Simulation summary

DFT (PBEsol) predicts that monoclinic HfW2ZrO8 (P2/m) has a lowest optical-branch frequency at the BZ center (negative for an imaginary mode) of 55.50 cm-1.

PET-OMAD-S (machine-learned potential) gives CdZnSSe (P3m1) a lowest optical-branch frequency at the BZ center (negative for an imaginary mode) of 27.76 cm-1.

SevenNet-0 (machine-learned potential) gives trigonal Hg2H (P-3m1) (with the lattice vectors of Ag2H) a lowest optical-branch frequency at the BZ center (negative for an imaginary mode) of -1073 cm-1.

MACE-MPA-0 (machine-learned potential) gives cubic InGe2TaO6 (Fm-3m) a lowest optical-branch frequency at the BZ center (negative for an imaginary mode) of -248.3 cm-1.

DFT (PBEsol) predicts that tetragonal PbSnO3 (P4mm) has a lowest optical-branch frequency at the BZ center (negative for an imaginary mode) of -65.93 cm-1.

DFT (PBEsol) gives orthorhombic InGaS2 (Pmn21) a lowest optical-branch frequency at the BZ center (negative for an imaginary mode) of 49.62 cm-1, a mean electronic dielectric constant ε∞ of 9.955 and a n∞ (orientational average) of 3.155.

PET-OMat-S (machine-learned potential) gives wurtzite GaN (ε_biax = +1.5% in the (0001) plane) a lowest optical-branch frequency at the BZ center (negative for an imaginary mode) of 147.8 cm-1.

PET-MAD-S 1.6 (machine-learned potential) predicts that cubic Ta4Ge3C (P-43m) has a lowest optical-branch frequency at the BZ center (negative for an imaginary mode) of -25.41 cm-1.

MACE-MPA-0 (machine-learned potential) gives tetragonal LiPZr2O6 (P4/mmm) a lowest optical-branch frequency at the BZ center (negative for an imaginary mode) of -392.3 cm-1.

MACE-MPA-0+D3(BJ) (machine-learned potential) predicts that cubic CdTe2 (Pa-3) has a lowest optical-branch frequency at the BZ center (negative for an imaginary mode) of 20.99 cm-1.

DFT (PBEsol) gives HgZnTe2 (P-4m2) a lowest optical-branch frequency at the BZ center (negative for an imaginary mode) of 30.68 cm-1.

DFT (PBEsol) predicts that Ti2N2O (Imm2) (on the lattice of Ge2N2O) has a lowest optical-branch frequency at the BZ center (negative for an imaginary mode) of 152.2 cm-1, a mean electronic dielectric constant ε∞ of 6.569 and a n∞ (orientational average) of 2.563.

PET-OMat-S (machine-learned potential) predicts that monoclinic V2TaTiC4 (C2/m) has a lowest optical-branch frequency at the BZ center (negative for an imaginary mode) of 145.7 cm-1.

DFT (PBEsol) predicts that tetragonal YScInN3 (I4mm) (ε_biax = -2% in the (100) plane) has a lowest optical-branch frequency at the BZ center (negative for an imaginary mode) of 86.22 cm-1.

DFT (PBEsol) predicts that Zn4SnSiO8 (I-4) (-1.5% biaxial strain in the (110) plane, other dimensions held) has a lowest optical-branch frequency at the BZ center (negative for an imaginary mode) of 71.38 cm-1.

SCC-DFTB (tight binding) predicts that hexagonal diamond Si (ε_biax = -0.75% in the (0001) plane) has a lowest optical-branch frequency at the BZ center (negative for an imaginary mode) of 125.1 cm-1.

MACE-MPA-0 (machine-learned potential) gives monoclinic SnGe2O6 (C2) a lowest optical-branch frequency at the BZ center (negative for an imaginary mode) of 95.87 cm-1.

DFT (PBEsol) gives CSi3 (R3m) a lowest optical-branch frequency at the BZ center (negative for an imaginary mode) of 137.0 cm-1.

DFT (PBEsol) gives rhombohedral CsBrF6 (R-3) (under uniaxial strain of -2.25% in the [0001] direction) a lowest optical-branch frequency at the BZ center (negative for an imaginary mode) of 37.96 cm-1, a mean electronic dielectric constant ε∞ of 2.418, a n∞ (orientational average) of 1.555 and an optical birefringence (extraordinary minus ordinary) of 0.029.

PET-OMat-S (machine-learned potential) gives tetragonal CoSn2 (I4/mcm) (ε_biax = +3% in the (001) plane) a lowest optical-branch frequency at the BZ center (negative for an imaginary mode) of 88.19 cm-1.

DFT (PBEsol) gives α-quartz SiO2 (under uniaxial strain of +2% in the [0001] direction) a lowest optical-branch frequency at the BZ center (negative for an imaginary mode) of 115.6 cm-1, a mean electronic dielectric constant ε∞ of 2.459, a n∞ (orientational average) of 1.568 and an optical birefringence (extraordinary minus ordinary) of 0.016. Experiment gives unstrained SiO2 (quartz, P3121) a refractive index of 1.55 (visible range) and a size of the birefringence of 0.009 (approximate value). Experiment gives unstrained SiO2 (α-quartz, P3121) an electronic permittivity of 2.4.

DFT (PBE) predicts that hexagonal GeO2 has a lowest optical-branch frequency at the BZ center (negative for an imaginary mode) of 116.2 cm-1.

SevenNet-l3i5 (machine-learned potential) predicts that monoclinic ZrTi6N7 (C2/m) has a lowest optical-branch frequency at the BZ center (negative for an imaginary mode) of 141.6 cm-1.

SevenNet-0 (machine-learned potential) gives NiCo2AgAl2 (P-4m2) a lowest optical-branch frequency at the BZ center (negative for an imaginary mode) of -98.81 cm-1.

PET-OMat-S (machine-learned potential) gives Ru2NiCu (R3m) a lowest optical-branch frequency at the BZ center (negative for an imaginary mode) of 91.40 cm-1.

DFT (PBEsol) gives trigonal GeSi3 (P3m1) (under 0.5 GPa pressure) a lowest optical-branch frequency at the BZ center (negative for an imaginary mode) of 78.40 cm-1.

r2SCAN meta-GGA predicts that trigonal CaMg2Bi2 (P-3m1) has a lowest optical-branch frequency at the BZ center (negative for an imaginary mode) of 58.65 cm-1.

MACE-MPA-0 (machine-learned potential) predicts that rhombohedral SrCu3AuSb2 (R3m) has a lowest optical-branch frequency at the BZ center (negative for an imaginary mode) of 31.09 cm-1.

DFT (PBEsol) predicts that a sheet of Zr2P2ClBr has a lowest optical-branch frequency at the BZ center (negative for an imaginary mode) of 38.99 cm-1.

DFT (PBEsol) gives hexagonal ScCd2 (P6/mmm) (under 3 GPa pressure) a lowest optical-branch frequency at the BZ center (negative for an imaginary mode) of 62.13 cm-1.

SevenNet-0 (machine-learned potential) gives orthorhombic Sn2GeSiS8 (Pmmm) (remark: doubtful: it relaxed to a cell whose proportions differ from the given one's by over 8%) a lowest optical-branch frequency at the BZ center (negative for an imaginary mode) of -247.7 cm-1.

r2SCAN meta-GGA predicts that tetragonal TiTaAl6 (P4/mmm) has a lowest optical-branch frequency at the BZ center (negative for an imaginary mode) of 145.4 cm-1.